Q: What does MS-B86bl give for 6H-silicon carbide (initial space group P63mc, form 1)?
A: The energy relative to the R3m structure is -0.32 meV/atom.

Task: estimate the MACE-MPA-0 (machine-learned potential) result for hexagonal indium nitride.
Answer: energy relative to the R3m structure -15.19 meV/atom

Q: What does rev-vdW-DF2 give for SrBi2S4 in Cmcm?
A: The energy relative to the R3m structure is -200.2 meV/atom.

Task: estimate the MS2 result for germanium carbide in P-6m2 (remark: doubtful: it includes the strain energy of another functional's geometry).
Answer: energy relative to the R3m structure 1181 meV/atom